- KCu₂VTe₄ in Ama2, temperature: 600, bands: hse06, carriers: holes, doping: 19: strained cells' levels (r²SCAN, without spin-orbit coupling) holes' deformation potential 1.0 eV
- PbS₃ in P2₁/m: strained cells' levels (r²SCAN, without spin-orbit coupling) holes' deformation potential 1.8 eV
- CuAu₃Ga₂Al₂Te₈ in P4̄, temperature: 600, bands: hse06, carriers: holes, doping: 19: strained cells' levels (r²SCAN, without spin-orbit coupling) holes' deformation potential 1.9 eV
- tetraphosphorus triselenide in R3m, temperature: 600, bands: hse06, carriers: holes, doping: 21: strained cells' levels (r²SCAN, without spin-orbit coupling) holes' deformation potential 1.2 eV
- Ag2CdGeS4 in Pmn21, temperature: 900, bands: hse06, carriers: holes, doping: 19: strained cells' levels (r²SCAN, without spin-orbit coupling) holes' deformation potential 2.6 eV
- ZrPtSn in F-43m, temperature: 900, bands: hse06, carriers: holes, doping: 19: strained cells' levels (r²SCAN, without spin-orbit coupling) holes' deformation potential 2.0 eV
- Li₂Cu₇NbV₂Te₁₂ in Cmm2, temperature: 600, bands: hse06, carriers: holes, doping: 19: strained cells' levels (r²SCAN, without spin-orbit coupling) holes' deformation potential 2.0 eV
- Na2ZnPbSn4 in Cc, temperature: 600, bands: hse06, carriers: holes, doping: 19: strained cells' levels (r²SCAN, without spin-orbit coupling) holes' deformation potential 2.7 eV
- Y₃AlPo₆ in Cmc2₁, temperature: 900, bands: hse06, carriers: holes, doping: 19: strained cells' levels (r²SCAN, without spin-orbit coupling) holes' deformation potential 2.7 eV
- NaAlSn5 in P1, temperature: 900, bands: hse06, carriers: holes, doping: 19: strained cells' levels (r²SCAN, without spin-orbit coupling) holes' deformation potential 1.7 eV
- CeOBr₂ in P6₃/mmc: strained cells' levels (r²SCAN, without spin-orbit coupling) holes' deformation potential 1.7 eV
- HgZn₂Sb₃ in P2₁/c, temperature: 600, bands: hse06, carriers: holes, doping: 19: strained cells' levels (r²SCAN, without spin-orbit coupling) holes' deformation potential 1.7 eV
- MgCdZn₂Sb₄ in P2₁, temperature: 900, bands: hse06, carriers: holes, doping: 19: strained cells' levels (r²SCAN, without spin-orbit coupling) holes' deformation potential 1.4 eV
- Sc3Hf2Pt2Au3Sn5 in Imm2, temperature: 300, bands: hse06, carriers: holes, doping: 19: strained cells' levels (r²SCAN, without spin-orbit coupling) holes' deformation potential 2.6 eV
- AuZn₂InSb₈ in P2₁, temperature: 600, bands: hse06, carriers: holes, doping: 19: strained cells' levels (r²SCAN, without spin-orbit coupling) holes' deformation potential 1.9 eV
- CaSn4Te5 in Imm2, temperature: 600, bands: hse06, carriers: holes, doping: 19: strained cells' levels (r²SCAN, without spin-orbit coupling) holes' deformation potential 3.7 eV
- Se₁₁S in C2: strained cells' levels (r²SCAN, without spin-orbit coupling) holes' deformation potential 2.1 eV
- BiGeTe₃ in R3̄, temperature: 900, bands: hse06, carriers: holes, doping: 19: strained cells' levels (r²SCAN, without spin-orbit coupling) holes' deformation potential 3.0 eV
- MgHgCd₂Se₄ in I4̄2m: strained cells' levels (r²SCAN, without spin-orbit coupling) holes' deformation potential 1.1 eV
- ZnSb2 in P21/c, temperature: 600, bands: hse06, carriers: holes, doping: 19: strained cells' levels (r²SCAN, without spin-orbit coupling) holes' deformation potential 2.8 eV
- wurtzite-derived beryllium silicon nitride, temperature: 300, bands: hse06, carriers: holes, doping: 19: strained cells' levels (r²SCAN, without spin-orbit coupling) holes' deformation potential 3.0 eV
- Na2MgSi in P4/nmm: strained cells' levels (r²SCAN, without spin-orbit coupling) holes' deformation potential 1.8 eV
- MgZnSb2 in Pca21, temperature: 600, bands: hse06, carriers: holes, doping: 19: strained cells' levels (r²SCAN, without spin-orbit coupling) holes' deformation potential 1.5 eV
- SrSn4Te5 in I4, temperature: 600, bands: hse06, carriers: holes, doping: 19: strained cells' levels (r²SCAN, without spin-orbit coupling) holes' deformation potential 2.2 eV
- magnesium nitride in Ia3̄: strained cells' levels (r²SCAN, without spin-orbit coupling) holes' deformation potential 3.3 eV
- Ba₂CeThAs₄ in Imma, temperature: 600, bands: hse06, carriers: holes, doping: 19: strained cells' levels (r²SCAN, without spin-orbit coupling) holes' deformation potential 2.1 eV
- HgZnTe₂ in I4̄2d, temperature: 900, bands: hse06, carriers: holes, doping: 19: strained cells' levels (r²SCAN, without spin-orbit coupling) holes' deformation potential 2.6 eV
- RbGe₃As₃ in Pnma, temperature: 300, bands: hse06, carriers: holes, doping: 19: strained cells' levels (r²SCAN, without spin-orbit coupling) holes' deformation potential 1.6 eV
- BaCdSnP₂ in R3̄m, temperature: 600, bands: hse06, carriers: holes, doping: 19: strained cells' levels (r²SCAN, without spin-orbit coupling) holes' deformation potential 2.4 eV
- In2Se3 in R3m, temperature: 600, bands: hse06, carriers: holes, doping: 19: strained cells' levels (r²SCAN, without spin-orbit coupling) holes' deformation potential 1.7 eV
- Pt₄Ge₃SiTe₄ in R3, temperature: 300, bands: hse06, carriers: holes, doping: 19: strained cells' levels (r²SCAN, without spin-orbit coupling) holes' deformation potential 2.5 eV
- CuZnAuSiTe4 in I-4, temperature: 600, bands: hse06, carriers: holes, doping: 19: strained cells' levels (r²SCAN, without spin-orbit coupling) holes' deformation potential 2.3 eV